compound	system	theory	remark	mean θ_tilt (tail axis to surface normal) [degrees]
Ag(111) (clean surface)	ordered monolayer of the phosphonic acid C6H7O3P (R-PO(OH)2 → RPO3H* + ½ H2, R = phenyl), packing density 4.63 molecules/nm², 2 per supercell	rev-vdW-DF2	this kind of calculation missed its lab check; such tilts were far too large	11
pristine α-Al2O3(0001)	ordered monolayer of the phosphonic acid C7H9O3P (R-PO(OH)2 → RPO3H* + H*, R = benzyl, H* on a surface anion), packing density 3.41 molecules/nm², 2 per supercell	rev-vdW-DF2	this kind of calculation missed its lab check; such tilts were far too large; protons moved, so the layer isn't quite the equation's product; includes a rearrangement of the surface	64.5
bare rutile SnO2(110)	ordered monolayer of the carboxylic acid C13H26O2 (R-COOH → RCOO* + H*, R = dodecyl, H* on a surface anion), 3.11 molecules per nm², 2 per cell	rev-vdW-DF2	this kind of calculation missed its lab check; sensitive to the slab's thickness; such tilts were far too large	58